Crystal, System, Theory, Remark, Energy relative to the wurtzite film [meV per formula unit]
"O-doped layered hexagonal Al0.75Sc0.25N, held flat, with O on 6.25% of anion sites and 2.08% of cation sites vacant for compensation", "epitaxially strained to the (0001) plane of the wurtzite phase at -2% biaxial strain, single Al35Sc12N45O3 SQS", r²SCAN, not checked against measurements, 433.3
"AlN, layered hexagonal, buckling suppressed by constraint, cation-site dopants Mg (16.7%) and Si (16.7%)", "epitaxially strained to the (0001) plane of the wurtzite phase at 0% biaxial strain, single Al32Mg8Si8N48 SQS", HSE06 on r²SCAN+rVV10 geometries, not checked against measurements, 432.4
"AlN, layered hexagonal, buckling suppressed by constraint, Hf dopant on 6.25% and compensating V_cation on 2.08% of cation sites", "epitaxially strained to the (0001) plane of the wurtzite phase at 0% biaxial strain, single Al44Hf3N48 SQS", r²SCAN+rVV10, not checked against measurements, 352.9
"AlN, layered hexagonal, buckling suppressed by constraint, Zr dopant on 6.25% and compensating V_cation on 2.08% of cation sites", "epitaxially strained to the (0001) plane of the wurtzite phase at +2% biaxial strain, single Al44Zr3N48 SQS", LDA, not checked against measurements, 166.4
"AlN, layered hexagonal, buckling suppressed by constraint, cation-site dopants Ca (8.33%) and Zr (8.33%)", "epitaxially strained to the (0001) plane of the wurtzite phase at +2% biaxial strain, single Al40Ca4Zr4N48 SQS", r²SCAN, not checked against measurements, 244.8
"AlN, layered hexagonal, buckling suppressed by constraint, cation-site dopants Ca (8.33%) and Ti (8.33%)", "epitaxially strained to the (0001) plane of the wurtzite phase at +2% biaxial strain, single Al40Ca4Ti4N48 SQS", r²SCAN+rVV10, not checked against measurements, 232.6
"GaN, layered hexagonal, buckling suppressed by constraint, cation-site dopants Mg (16.7%) and Ti (16.7%)", "epitaxially strained to the (0001) plane of the wurtzite phase at -2% biaxial strain, single Ga32Mg8Ti8N48 SQS", r²SCAN, not checked against measurements, 490.0
"Al0.75Sc0.25N, layered hexagonal, buckling suppressed by constraint, Si dopant on 6.25% and compensating V_cation on 2.08% of cation sites", "epitaxially strained to the (0001) plane of the wurtzite phase at -2% biaxial strain, single Al32Sc12Si3N48 SQS", HSE06 on r²SCAN+rVV10 geometries, not checked against measurements, 416.5
"GaN, layered hexagonal, buckling suppressed by constraint, cation-site dopants Zn (16.7%) and Hf (16.7%)", "epitaxially strained to the (0001) plane of the wurtzite phase at 0% biaxial strain, single Ga32Zn8Hf8N48 SQS", r²SCAN+rVV10, not checked against measurements, 373.6